First-principles data

formula  symmetry  theory  remark  result
RbCs2Te2  C2/m  HSE06  -  calculated band gap 1.49 eV
Ti3AgS6  P-31c  r²SCAN  -  calculated band gap 0.00 eV
Na7CuF9  P1  r²SCAN  the magnetic order is undecided  largest atomic moment 0.76 μB; magnetisation 0.05 T; lead of parallel spins over the best other order 0.0 meV per magnetic atom
spinel CoCr2O4  Fd-3m  r2SCAN+U+rVV10  -  gain of a spin spiral over the lowest collinear order 0.0 meV per magnetic atom; twist of the spin spiral 0 ° per nm; angle from collinear of the spiral's nearest spins that turn 0.00 °; share of a twist's cost that competing couplings take away 40 %
CoAcO3  Pm-3m  r²SCAN  -  energy of formation -2.52 eV/atom
Ta5OsB4  P4/m  PBE  -  shear modulus 177 GPa; Young's modulus 439 GPa
MgYAsSe  R3m  HSE06  -  energy of formation -1.51 eV/atom
Bi2PbYb2Li5  I4mm  r2SCAN+rVV10  the magnetic order is undecided  net moment 0.00 μB/atom